DFT results

Pb4SeCl6 (Cm) / r²SCAN shifted to the HSE06 gap+SOC / refractive index at 589 nm (at 48° from a) 2.65 / refractive index at 589 nm (along b) 2.68 / refractive index at 589 nm (at 17° from c) 2.73
CaPb(CO<sub>3</sub>)<sub>2</sub> (R-3) / r²SCAN shifted to the HSE06 gap / refractive index at 589 nm (across c) 1.87 / refractive index at 589 nm (along c) 1.68
zinc indium selenide (P-42m) / r²SCAN+rVV10 shifted to the HSE06 gap / refractive index at 589 nm (across c) 2.88 / refractive index at 589 nm (along c) 3.02
Na<sub>3</sub>BP<sub>2</sub> (P2<sub>1</sub>/c) / r²SCAN shifted to the HSE06 gap / refractive index at 589 nm (at 5° from c) 2.10 / refractive index at 589 nm (along b) 2.52 / refractive index at 589 nm (nearly perpendicular to the bc plane) 2.89